Simulation summary

| crystal | space group | system | theory | result | measured |
|---|---|---|---|---|---|
| Hf5TiC6 | P-3m1 | - | r²SCAN | volumetric mass density 11.56 g/cc; energy above the convex hull of competing phases 24 meV atom⁻¹; E_coh 7.89 eV per atom; density of states at the Fermi energy 0.12 per eV per atom | - |
| K2Sc12Ge3PS11 | Ama2, No. 40 | - | r²SCAN | volumetric mass density 3.27 g/cc; energy above the convex hull of competing phases 10 meV atom⁻¹; E_coh 5.22 eV per atom; density of states at the Fermi energy 0.11 per eV per atom | - |
| ordered Na0.4Li1.6O | C2/m, No. 12 | - | r²SCAN | volumetric mass density 2.14 g/cc; energy above the convex hull of competing phases 79 meV atom⁻¹; E_coh 3.71 eV per atom | - |
| Pd3AuZn3In | R3m | - | r²SCAN | volumetric mass density 11.26 g/cc; energy above the convex hull of competing phases 42 meV atom⁻¹; E_coh 3.29 eV per atom; density of states at the Fermi energy 0.31 per eV per atom | - |
| KHgF3 | Pnma, No. 62 | - | r²SCAN | volumetric mass density 5.73 g/cc; energy above the convex hull of competing phases -2 meV atom⁻¹; E_coh 2.96 eV per atom | - |
| HgSi6O12 | Cmc2_1, No. 36 | - | r²SCAN | volumetric mass density 3.05 g/cc; energy above the convex hull of competing phases 23 meV atom⁻¹; E_coh 6.13 eV per atom | - |
| hafnium dinitride | R-3m, No. 166 | NSP calculation | r²SCAN | volumetric mass density 9.87 g/cc; E_coh 6.21 eV per atom; density of states at the Fermi energy 0.036 per eV per atom | - |
| K15BaO(CN2)7(OH) | Cm, No. 8 | - | r2SCAN+rVV10 | volumetric mass density 2.46 g/cc; energy above the convex hull of competing phases 23 meV atom⁻¹; E_coh 4.41 eV per atom | - |
| hafnium(IV) nitride | Pbam, No. 55 | - | r²SCAN | volumetric mass density 11.81 g/cc; E_coh 7.30 eV per atom | Hf3N4 (cubic (c-Hf3N4), I-43d): density 13.06 g/cm³ |
| LaZr4SbN2 | Cmcm | - | r²SCAN | volumetric mass density 6.83 g/cc; energy above the convex hull of competing phases 59 meV atom⁻¹; E_coh 6.21 eV per atom; density of states at the Fermi energy 0.42 per eV per atom | - |
| HfTa2Co9 | R-3m | - | r²SCAN | volumetric mass density 12.18 g/cc; energy above the convex hull of competing phases 75 meV atom⁻¹; E_coh 5.48 eV per atom; density of states at the Fermi energy 0.61 per eV per atom | - |
| lead aluminate | P1, No. 1 | - | r²SCAN | volumetric mass density 5.13 g/cc; energy above the convex hull of competing phases 49 meV atom⁻¹; E_coh 5.72 eV per atom | PbAl2O4 (P21): density 5640 kg/m³ |
| Mo3Cr23Fe2Zn2 | Amm2 | - | GGA-PBEsol | volumetric mass density 8.14 g/cc; energy above the convex hull of competing phases 73 meV atom⁻¹; density of states at the Fermi energy 0.63 per eV per atom | - |
| Ni2GeAs2TeO12 | P312 | - | HSE | volumetric mass density 5.99 g/cc; energy above the convex hull of competing phases 19 meV atom⁻¹ | - |
| Li2BiSbSe4 | R-3m, No. 166 | - | r2SCAN+rVV10 | volumetric mass density 5.88 g/cc; energy above the convex hull of competing phases 7 meV atom⁻¹; E_coh 3.19 eV per atom | - |
| ordered LiTe0.5S1.5 | P2_1/c, No. 14 | - | r²SCAN | volumetric mass density 3.18 g/cc; energy above the convex hull of competing phases -44 meV atom⁻¹; E_coh 3.17 eV per atom | - |
| LiNbTeO6 | R3, No. 146 | - | r²SCAN | volumetric mass density 5.26 g/cc; energy above the convex hull of competing phases 5 meV atom⁻¹; E_coh 5.03 eV per atom | - |
| rocksalt manganese telluride | - | - | r2SCAN+rVV10 | volumetric mass density 6.21 g/cc; energy above the convex hull of competing phases 57 meV atom⁻¹; E_coh 3.48 eV per atom | MnTe (P63/mmc): cohesive energy 585 kJ/mol (heats of formation); MnTe (hexagonal, P63/mmc): density 6 g/cm³ (298 K) |
| BaMg3GeN4 | I4/m | - | r²SCAN | volumetric mass density 4.60 g/cc; energy above the convex hull of competing phases 9 meV atom⁻¹; E_coh 4.22 eV per atom | - |
| CsBa3Si4 | Pmmn | - | r2SCAN+rVV10 | volumetric mass density 4.20 g/cc; E_coh 3.76 eV per atom; density of states at the Fermi energy 0.342 per eV per atom | - |
| ReCoAlSi | F-43m, No. 216 | - | r²SCAN | volumetric mass density 10.22 g/cc; energy above the convex hull of competing phases 207 meV atom⁻¹; E_coh 5.38 eV per atom; density of states at the Fermi energy 0.33 per eV per atom | - |
| Lu2CrO6 | I-42m, No. 121 | - | r²SCAN | volumetric mass density 7.17 g/cc; energy above the convex hull of competing phases 4 meV atom⁻¹; E_coh 6.21 eV per atom | - |
| Hf4Pb2C3 | P-6m2, No. 187 | NSP calculation | r²SCAN | volumetric mass density 12.54 g/cc; E_coh 6.80 eV per atom; density of states at the Fermi energy 0.239 per eV per atom | - |
| L12 Fe3Ga | - | - | r²SCAN | volumetric mass density 8.17 g/cc; energy above the convex hull of competing phases -28 meV atom⁻¹; E_coh 4.33 eV per atom; density of states at the Fermi energy 0.38 per eV per atom | - |